DFT results

1. gaseous [Al(OEt)3]2: PBE0-D3(BJ) shortest Al-O distance, centre to ligand 1.696 Å, d$_{max}$(Al-O), center to ligand 1.829 Å, intrinsic atomic orbital partial charge on the central aluminum 1.38 e, Bader partial charge on the Al centre 2.55 e, M···M distance (M = central atom) 2.773 Å
2. gaseous Al(OAc)2⁻, singlet, rearranged, anion of: bis(acetato)aluminium: ωB97X-D3(BJ) smallest Al–O separation 1.841 Å
3. gaseous AlO2, name: aluminium dioxide: ωB97X-D3(BJ) minimum Al–O distance between central atom and ligand 1.593 Å, largest Al–O separation between centre and ligand 1.731 Å, O–Al–O interatomic angle 180 °
4. gaseous Al(OiPr)3⁻, doublet, anion of: triisopropoxoaluminium: ωB97X-D3(BJ) minimum Al–O distance between central atom and ligand 1.765 Å, largest Al–O separation between centre and ligand 1.772 Å, smallest angle between two Al–O bonds at the same Al atom 106 °, largest ∠O–Al–O 113 °
5. Al$_2$O$_3$ (R$\bar{3}$c, rhombohedral), corundum phase, [2$\bar{1}$$\bar{1}$0] compression, transverse and shear stresses relaxed: r2SCAN meta-GGA shortest Al–O bond length at peak stress among bonds present in the unstrained crystal 1.76 Å, longest Al-O distance at maximum stress among pairs that are neighbours in the undeformed lattice 2.18 Å
6. gaseous Al(dmae)3, dmae: 2-dimethylaminoethoxo: PBE0-D3(BJ) shortest Al-O distance, centre to ligand 1.744 Å, d$_{max}$(Al-O), center to ligand 1.772 Å, shortest Al-N distance, centre to ligand 2.103 Å, d$_{max}$(Al-N), center to ligand 4.210 Å, intrinsic atomic orbital partial charge on the central aluminum 1.25 e, Bader partial charge on the Al centre 2.54 e
7. gaseous Al(acac)3⁻, doublet, anion of: tris(acetylacetonato)aluminium: ωB97X-D3(BJ) minimum Al–O distance between central atom and ligand 1.818 Å, largest Al–O separation between centre and ligand 1.951 Å, smallest angle between two Al–O bonds at the same Al atom 86 °, largest ∠O–Al–O 173 °
8. gaseous AlO(OH), name: hydroxooxoaluminium: ωB97X-D3(BJ) minimum Al–O distance between central atom and ligand 1.594 Å, largest Al–O separation between centre and ligand 1.667 Å, O–Al–O interatomic angle 178 °
9. gaseous Al(OAc)3⁺, doublet, rearranged, cation of: tris(acetato)aluminium: ωB97X-D3(BJ) smallest Al–O separation 1.837 Å
10. gaseous Al(OEt)2, name: diethoxoaluminium: ωB97X-D3(BJ) minimum Al–O distance between central atom and ligand 1.693 Å, largest Al–O separation between centre and ligand 1.698 Å, O–Al–O interatomic angle 118 °
11. gaseous Al(mmp)3, mmp: 1-methoxy-2-methyl-2-propoxo: PBE0-D3(BJ) shortest Al-O distance, centre to ligand 1.711 Å, d$_{max}$(Al-O), center to ligand 3.557 Å, intrinsic atomic orbital partial charge on the central aluminum 1.28 e, Bader partial charge on the Al centre 2.56 e